Computed values

Compound	Symmetry	Functional	Volume [A^3/atom]
ScBiSb2Te6	R3m	DFT (LDA)	31.0